Crystal; Symmetry; Case; Method; Remark; Net spin on the atom (in its Voronoi cell) [electrons]
HfO2; Pca21; Si on Hf's site next to Zr on Hf's site, charge +1, spin 1/2, about C1 symmetry, nucleus: Hf with 7 O at 2.10 to 2.24 Å, 3.62 Å from the atom with the most spin; PBEsol on HSE06 geometries; the electron may be partly the host's own; -0.001